[PET-OMat-S (machine-learned potential)] RuCuBi2O6 in R3, at 2 GPa (remark: not the ground state; without LO-TO splitting): highest phonon wavenumber at q = 0 (without LO–TO splitting) = 576 1/cm